{"compound": "HfO2/GaN(0001)", "system": "O atom (bonded to 1 Ga at 1.97 Å and 2 Hf at 2.05 to 2.11 Å; 2.3 Å from the defect's centre; 1.0 Å into the amorphous HfO2 from the interface at the Ga face (0001) of GaN) at an O vacancy (charge +2; 2.5 Å into the amorphous HfO2 from the interface at the Ga face (0001) of GaN) in a stack", "method": "r2SCAN ΔSCF on HSE06 geometries", "remark": "atoms' shifts narrowly missed their lab check; one small model of the interface", "core-level O 1s binding-energy shift (relative to the same atom without the defect) [eV]": 0.69}
{"compound": "surface-hydroxylated (0001) α-Al2O3 (areal density of bridging OH = 15.3 nm⁻²)", "system": "O atom (in a molecule with no bond to the surface; bonded to C and Hf; one of 4 alike) of intact adsorbed Hf(OtBu)4, areal coverage of 0.73 per square nanometer", "method": "PBEsol ΔSCF on r2SCAN+rVV10 geometries", "remark": "not checked against measurements", "core-level O 1s binding-energy shift (relative to O bonded to C and Hf in gaseous Hf(OtBu)4) [eV]": -0.61}
{"compound": "amorphous oxide with a metal composition of In:Ga:Zn = 4:1:1", "system": "O atom (neighbours In at 2.02 Å (which has 5 O), In at 2.13 Å (5 O), In at 2.15 Å (5 O); 3.08 Å from the defect) at interstitial H (charge -1; as H on metal; nearest metals Zn at 1.8 Å, In at 1.8 Å, Zn at 3.2 Å, Ga at 3.4 Å and Ga at 3.7 Å)", "method": "r2SCAN ΔSCF", "remark": "not checked against measurements; a learned potential made the glass; usually not the lowest form at this charge; includes a lasting rearrangement of the glass; without the cell's charged background, about 0.2 eV higher per unit of positive charge", "core-level O 1s binding-energy shift (relative to its element's mean in the defect-free film) [eV]": -0.58}
{"compound": "MgO", "system": "substitutional aluminum on the magnesium site paired with a vacancy on the oxygen sublattice, charge +1, atom: O with 1 Al at 1.94 Å and 5 Mg at 2.12 to 2.26 Å, 1.9 Å from the defect", "method": "PBEsol ΔSCF on r2SCAN geometries", "remark": "such values missed their lab check", "core-level O 1s binding-energy shift (relative to the perfect crystal) [eV]": 0.76}